Computed values

Task: estimate the r2SCAN meta-GGA result for the (0001) D019 Mg0.25Cd0.75 surface (P6_3/mmc, No. 194) (12.6 Å film) (remark: doubtful).
Answer: density of states within about 0.2 eV of the Fermi level 0.240 states/eV per atom

Task: estimate the HSE06@PBE result for the (001) HfNF surface (P-1, No. 2) (15.9 Å film).
Answer: electron affinity 2.92 eV